crystal & symmetry & measured & method & result \\
\hline
GaAlO3 & R32 & - & r2SCAN & density 5.30 g/cm³; energy above competing phases 20 meV/atom; cohesive energy 5.67 eV/atom \\
Ca2LaGaS5 & Cmc21 & - & r2SCAN & density 3.64 g/cm³; energy above competing phases 52 meV/atom; cohesive energy 4.84 eV/atom \\
ZnHfO3 & R3c & - & r2SCAN & density 8.40 g/cm³; energy above competing phases 70 meV/atom; cohesive energy 6.14 eV/atom \\
Co5Ga8 & P4/mmm & - & r2SCAN & density 7.94 g/cm³; energy above competing phases 25 meV/atom; cohesive energy 3.74 eV/atom; states at Fermi level 0.43 per eV per atom \\
Fe9Al13Ge2 & P2/m & - & r2SCAN & density 5.54 g/cm³; energy above competing phases 49 meV/atom; cohesive energy 4.20 eV/atom; states at Fermi level 0.21 per eV per atom \\
PtMoO5 & P21/c & - & r2SCAN+rVV10 & density 7.64 g/cm³; energy above competing phases 55 meV/atom; cohesive energy 5.20 eV/atom; states at Fermi level 0.09 per eV per atom \\
P3N5 & P21/c & P3N5 (phase not stated): density = 2.77 g/cm³ (crystal or theoretical maximum density) & r2SCAN & density 3.20 g/cm³; energy above competing phases 101 meV/atom; cohesive energy 4.58 eV/atom \\
Ti2FeCoSi & P4/nmm & - & r2SCAN & density 6.30 g/cm³; energy above competing phases 309 meV/atom; cohesive energy 4.96 eV/atom; states at Fermi level 0.54 per eV per atom \\
Ca2RhSi & P-1 & - & r2SCAN & density 3.74 g/cm³; energy above competing phases 37 meV/atom; cohesive energy 4.24 eV/atom; states at Fermi level 0.35 per eV per atom \\
Co2Zn3Sb4 & P21/c & - & r2SCAN+rVV10 & density 8.09 g/cm³; energy above competing phases 85 meV/atom; cohesive energy 2.95 eV/atom; states at Fermi level 0.19 per eV per atom \\
AgCuPtS2 & Pmm2 & - & r2SCAN+rVV10 & density 8.17 g/cm³; energy above competing phases 29 meV/atom; cohesive energy 4.21 eV/atom; states at Fermi level 0.33 per eV per atom \\
Ca2MoCu & Pmc21 & - & r2SCAN & density 3.57 g/cm³; energy above competing phases 91 meV/atom; cohesive energy 3.39 eV/atom; states at Fermi level 0.79 per eV per atom \\
Cd(OH)Cl & P3m1 & - & r2SCAN+rVV10 & density 4.64 g/cm³; energy above competing phases 5 meV/atom; cohesive energy 3.28 eV/atom \\
AgAl3As2Se2 & P-4m2 & - & r2SCAN & density 4.33 g/cm³; energy above competing phases 18 meV/atom; cohesive energy 3.72 eV/atom \\
WNi3P5 & Imm2 & - & r2SCAN+rVV10 & density 6.92 g/cm³; energy above competing phases 280 meV/atom; cohesive energy 4.75 eV/atom; states at Fermi level 0.30 per eV per atom \\
YCoGe & Pnma & - & PBEsol & density 7.26 g/cm³; energy above competing phases -22 meV/atom; states at Fermi level 0.66 per eV per atom \\